Calculated properties

We ran CCSD(T)//PBE0-D3(BJ) on the gas-phase reaction HfCl(NH2)3 → Hf(NH2)3 + Cl (remark: not checked against measurements) and found that its bond dissociation enthalpy at 298 K is 527.3 kJ/mol. We ran CCSD(T)//PBE0-D3(BJ) on the gas-phase reaction InH2Et → InHEt + H (remark: not checked against measurements) and found that its bond dissociation enthalpy at 298 K is 297.7 kJ/mol.